First-principles data

When a sheet of SnPt3S8 (P2/m) (1 layer) is calculated with r²SCAN (remark: doubtful: it includes the strain energy of another functional's geometry), the energy of formation is -0.48 eV per atom.

We ran r2SCAN+D3(BJ) on a neutral vacancy on the Zn sublattice in trigonal Zn2Sc2O5 (P-3m1) (36-atom cell, from the pure elements) and found that its defect formation energy is 5.50 eV.

When rhombohedral Ti2Te2P (R-3m) is calculated with rev-vdW-DF2, the energy of formation is -0.95 eV per atom.

We ran DD-RSH-CAM on Ni substituting for Ag in AgNCO (P21/m) (1 in 8) and found that its calculated gap between filled and empty levels is 4.376 eV, its net spin moment of the cell is 1 μB and its largest spin moment on one atom is 1.049 μB.

We ran GGA-PBEsol on Hf2GaN (R3m) and found that its volume is 15.2 Å³ per atom.

When substitutional Si on the Zn site in monoclinic MoZnO4 (P2/c) (1 in 4) is calculated with HSE (remark: doubtful), the net spin moment of the cell is 2 μB.

When trigonal NiRuSrO6(11-20) surface (P312) (10.0 Å film) is calculated with DFT-LDA (remark: doubtful), the work function is 6.14 eV.

When a neutral Ca-on-I antisite in KCa2O6I (R3) (40-atom cell) is calculated with LAK, the net spin moment of the cell is 5 μB and the largest spin moment on one atom is 0.934 μB.

When substitutional Br on the S site (6-fold site) in hexagonal Nb3S4 (P63/m) (1 in 16) is calculated with GGA-PBEsol, the density of states within about 0.4 eV of the Fermi level is 0.390 states/eV per atom.

We ran HISS on orthorhombic Ca2Cs2H2ClF3 (Fmmm) (remark: doubtful: the cell and its end members may not have kept one structure) and found that its energy of mixing from CsCaHF2 and CsCaHCl2 in the P4/mmm structure is 34.53 meV/atom.

When the (100) surface of BaH2TeO2F4 (Pmn21) (16.4 Å film) is calculated with r2SCAN+D3(BJ)-ATM, the electron affinity is 1.81 eV.

When VGeO4 (I-4) is calculated with BEEF-vdW, the largest spin moment on one atom is 0.915 μB.

We ran LAK on substitutional Nb on the Mo site in D019 Ir3Mo (16.7% Nb) and found that its density of states within about 0.4 eV of the Fermi level is 0.543 states/eV per atom.

We ran GGA-PBEsol on substitutional Mn on the Ti site in tetragonal Al2Cu2NiPtTi2 (P-4m2) (1 in 8) and found that its lattice constant a is 4.189 Å, its lattice constant c is 6.095 Å, its mean distance from the doped site to its 14 nearest neighbours is 2.757 Å and its change in volume per atom is -0.524 %.

We ran HSE12 on an ultrathin sheet of Ge4SeSTe2 (remark: doubtful) and found that its ionization potential is 4.40 eV.

We ran HISS on substitutional Br on the S site in monoclinic ZnCu2GeS2Te2 (C2) (1 in 8) and found that its calculated widest gap near the Fermi level is 0.672 eV, its calculated gap between filled and empty levels is 0.672 eV, its net spin moment of the cell is 1 μB and its largest spin moment on one atom is 0.185 μB.